r2SCAN+rVV10 gives a short-circuited capacitor of tetragonal P4mm KNbO$_3$(001) with TiC(001) electrodes (17 cation planes thick, ending in NbO2, rock-salt TiC strained to fit the film, abrupt single-domain model, planes counted from the interface that the polarization points away from) (remark: not checked against measurements; the electrode is strained by up to 8.1%) a mean cation Bader charge in cation plane 7 of 2.85 e, a mean cation Bader charge in cation plane 8 of 0.83 e, a mean cation Bader charge in cation plane 9 of 2.85 e, a mean cation Bader charge in cation plane 10 of 0.83 e, a mean cation Bader charge in cation plane 11 of 2.85 e and a mean cation Bader charge in cation plane 12 of 0.83 e.
r2SCAN+rVV10 predicts that an MFM capacitor at 0 V (ferroelectric: Pca21 Hf$_{0.5}$Zr$_{0.5}$O$_2$ (001), both electrodes: Ni (001)) (d = 8 cation planes, ordered cation sublattice, fcc Ni strained to be commensurate with the film, one domain, abrupt junctions, P referred to cubic fluorite and pointing toward higher plane numbers) (remark: not checked against measurements) has a mean cation Bader charge in cation plane 7 of 2.67 e and a mean cation Bader charge in cation plane 8 of 2.42 e.
r2SCAN+rVV10 predicts that a shorted capacitor of tetragonal (P4mm) PbTiO3 (001) between SrO-ended SrRuO3(001) electrodes (17 cation planes thick, ending in TiO2, cubic perovskite SrRuO3 strained to fit the film, abrupt single-domain model, with Sn in place of all the outermost cations at its top interface, polarized away from the top interface, planes counted from the interface that the polarization points away from) (remark: not checked against measurements) has a mean cation Bader charge in cation plane 7 of 2.31 e, a mean cation Bader charge in cation plane 8 of 1.44 e, a mean cation Bader charge in cation plane 9 of 2.31 e, a mean cation Bader charge in cation plane 10 of 1.44 e, a mean cation Bader charge in cation plane 11 of 2.31 e and a mean cation Bader charge in cation plane 12 of 1.44 e.
r2SCAN+rVV10 predicts that wurtzite Al$_{0.67}$Sc$_{0.33}$N(0001) sandwiched between short-circuited B-terminated ZrB$_2$(0001) electrodes (8 cation planes thick, ordered alloy with zigzag chains of the rarer cation, AlB2-type ZrB2 strained to fit the film, abrupt single-domain model, planes counted from the interface that the polarization points away from) (remark: not checked against measurements) has a mean cation Bader charge in cation plane 7 of 2.23 e and a mean cation Bader charge in cation plane 8 of 2.19 e.
r2SCAN+rVV10 predicts that a wurtzite Al$_{0.67}$Sc$_{0.33}$N(0001) film sandwiched between two Al(111) electrodes under short-circuit boundary conditions (8 cation planes thick, ordered alloy with zigzag chains of the rarer cation, fcc Al strained to fit the film, abrupt single-domain model, with 1/3 N added for each outermost cation at its top interface, polarized toward the top interface, planes counted from the interface that the polarization points away from) (remark: not checked against measurements; an electrode reconstructed) has a mean cation Bader charge in cation plane 7 of 2.23 e and a mean cation Bader charge in cation plane 8 of 2.11 e.
r2SCAN+rVV10 predicts that a shorted FeCAP made of (001)-oriented Pca21 Hf$_{0.5}$Zr$_{0.5}$O$_2$ and Mo(110) electrodes (8 cation planes thick, ordered alloy, bcc Mo strained to fit the film, abrupt single-domain model, polarization counted from cubic fluorite, with Al in place of all the outermost cations and 1/2 O removed for each outermost cation at its top interface, polarized toward the top interface, planes counted from the interface that the polarization points away from) (remark: not checked against measurements) has a mean cation Bader charge in cation plane 7 of 2.66 e and a mean cation Bader charge in cation plane 8 of 2.03 e.
r2SCAN+rVV10 gives a short-circuited Ag(001)/PbZr$_{0.5}$Ti$_{0.5}$O$_3$(001)/Ag(001) capacitor with a tetragonal P4mm film (17 cation planes thick, ending in PbO, ordered alloy, fcc Ag strained to fit the film, single domain, planes counted from the interface that the polarization points away from) (remark: not checked against measurements; an interface reacted) a mean cation Bader charge in cation plane 7 of 1.40 e, a mean cation Bader charge in cation plane 8 of 2.46 e, a mean cation Bader charge in cation plane 9 of 1.40 e, a mean cation Bader charge in cation plane 10 of 2.46 e, a mean cation Bader charge in cation plane 11 of 1.40 e and a mean cation Bader charge in cation plane 12 of 2.46 e.
r2SCAN+rVV10 gives a shorted FeCAP made of (001)-oriented Pca21 Hf$_{0.5}$Zr$_{0.5}$O$_2$ and W(110) electrodes (8 cation planes thick, ordered alloy, bcc W strained to fit the film, abrupt single-domain model, polarization counted from cubic fluorite, with 1 O added for each outermost cation at its top interface, polarized away from the top interface, planes counted from the interface that the polarization points away from) (remark: not checked against measurements) a mean cation Bader charge in cation plane 7 of 2.66 e and a mean cation Bader charge in cation plane 8 of 2.30 e.
r2SCAN+rVV10 gives a shorted capacitor of wurtzite Al0.67Sc0.33N (0001) on Ti-ended TiN(111) and under Ru(0001) (8 cation planes thick, ordered alloy with zigzag chains of the rarer cation, rock-salt TiN and hcp Ru strained to fit the film, abrupt single-domain model, polarized away from the top interface, planes counted from the interface that the polarization points away from) (remark: not checked against measurements; the bottom electrode is strained by up to 5.6%) a mean cation Bader charge in cation plane 7 of 2.22 e and a mean cation Bader charge in cation plane 8 of 1.76 e.
r2SCAN+rVV10 predicts that a shorted capacitor of wurtzite AlN (0001) between IrAl(110) electrodes (8 cation planes thick, CsCl-type IrAl strained to fit the film, abrupt single-domain model, polarized from bottom to top, with one N moved from the film's outermost layer into the electrode at the bottom interface, one per 83 Å², neutral cell, planes counted from the interface that the polarization points away from) (remark: not checked against measurements; the electrode is strained by up to 5.8%; an electrode reconstructed) has a mean cation Bader charge in cation plane 7 of 2.40 e and a mean cation Bader charge in cation plane 8 of 2.27 e.
r2SCAN+rVV10 gives a ferroelectric o-phase (Pca21) ZrO$_2$ (001) layer between two grounded N-terminated TaN (111) contacts (8 cation planes thick, rock-salt TaN strained to fit the film, abrupt single-domain model, polarization counted from cubic fluorite, polarity named as it started, planes counted from the interface that the polarization points away from) (remark: not checked against measurements; the film didn't stay uniform, so its phase and any polarization are only the starting ones; an electrode reconstructed) a mean cation Bader charge in cation plane 7 of 2.68 e and a mean cation Bader charge in cation plane 8 of 2.59 e.
r2SCAN+rVV10 predicts that a short-circuited Pt(001)/PbTiO$_3$(001)/Pt(001) capacitor with a tetragonal P4mm film (17 cation planes thick, ending in TiO2, fcc Pt strained to fit the film, abrupt single-domain model, with Nb in place of all the outermost cations at its top interface, polarized away from the top interface, planes counted from the interface that the polarization points away from) (remark: not checked against measurements) has a mean cation Bader charge in cation plane 7 of 2.28 e, a mean cation Bader charge in cation plane 8 of 1.43 e, a mean cation Bader charge in cation plane 9 of 2.28 e, a mean cation Bader charge in cation plane 10 of 1.42 e, a mean cation Bader charge in cation plane 11 of 2.28 e and a mean cation Bader charge in cation plane 12 of 1.42 e.